Q: What does HSE06 give for Al4CuAg in P4/mmm (on the lattice of AgCuGa4) (remark: doubtful: the k-mesh, or the interpolation on it, may be too coarse)?
A: The electronic density of states near the Fermi level (within about 0.2 eV) is 0.256 states/eV per atom.

Task: estimate the rMS-RPBEl result for WV4 in R-3m.
Answer: electronic density of states near the Fermi level (within about 0.2 eV) 1.463 states/eV per atom

Task: estimate the TM result for WMoB in Cmcm.
Answer: electronic density of states near the Fermi level (within about 0.2 eV) 0.418 states/eV per atom

Q: What does PBEsol+SOC give for CuCoSr2 in R3m?
A: The electronic density of states near the Fermi level (within about 0.2 eV) is 0.807 states/eV per atom, the highest spin magnetic moment among all atomic sites is 0.337 μ_B and the magnitude of the largest atomic orbital magnetic moment is 0.052 μ_B.

Task: estimate the HSE06 result for Sn3C in R-3m.
Answer: electronic density of states near the Fermi level (within about 0.2 eV) 0.264 states/eV per atom

Task: estimate the HSE06 result for NiP (nickel monophosphide) in Cmcm (on the lattice of MoP).
Answer: electronic density of states near the Fermi level (within about 0.2 eV) 0.314 states/eV per atom and ⟨v_F⟩ 7.367 10⁵ m/s

Task: estimate the r2SCAN result for PtFe2Mn in I4/mmm (on the lattice of MnFe2Ni) (remark: doubtful: it relaxed to a cell whose proportions differ from the given one's by over 8%).
Answer: electronic density of states near the Fermi level (within about 0.2 eV) 0.586 states/eV per atom, ⟨v_F⟩ 4.683 10⁵ m/s, spin polarization ratio near the Fermi energy -38.72 % and highest spin magnetic moment among all atomic sites 3.404 μ_B

Task: estimate the r2SCAN result for W2TaCN2 in C2 (at 5 GPa).
Answer: electronic density of states near the Fermi level (within about 0.2 eV) 0.306 states/eV per atom

Task: estimate the PBEsol result for Ga2Cr2YC in P4/mmm.
Answer: electronic density of states near the Fermi level (within about 0.2 eV) 0.659 states/eV per atom, spin polarization ratio near the Fermi energy 2.77 %, G_VRH 105.0 GPa, Young's modulus (Voigt–Reuss–Hill average) 257.9 GPa, stiffness matrix element C11 362.6 GPa and stiffness matrix element C12 69.20 GPa

Q: What does r2SCAN give for Ga2Zr3Nb in Fmm2 (remark: doubtful: the average over energy may be far from the value at the Fermi level itself, and can even change the other way)?
A: The electronic density of states near the Fermi level (within about 0.2 eV) is 0.706 states/eV per atom.

Task: estimate the LDA result for Sc3As2S in P-3m1.
Answer: electronic density of states near the Fermi level (within about 0.2 eV) 0.295 states/eV per atom

Task: estimate the WC result for In2SbS in P4/mmm.
Answer: electronic density of states near the Fermi level (within about 0.2 eV) 0.338 states/eV per atom

Task: estimate the LDA+SOC result for Al2Ru3Si in P4/mmm.
Answer: electronic density of states near the Fermi level (within about 0.2 eV) 0.595 states/eV per atom

Task: estimate the PBEsol result for AlCa2Si3 in Imm2.
Answer: electronic density of states near the Fermi level (within about 0.2 eV) 0.305 states/eV per atom, G_VRH 42.44 GPa, Young's modulus (Voigt–Reuss–Hill average) 103.8 GPa, orientationally averaged unscreened plasma frequency 4.146 eV, direction-averaged ρλ 19.55 10⁻¹⁶ Ω m² and VRH Poisson's ratio 0.223

Task: estimate the PBEsol+SOC result for AuMoNbTa in F-43m.
Answer: electronic density of states near the Fermi level (within about 0.2 eV) 0.840 states/eV per atom

Q: What does r2SCAN give for Zn6ZrLu in P-6m2?
A: The electronic density of states near the Fermi level (within about 0.2 eV) is 0.381 states/eV per atom.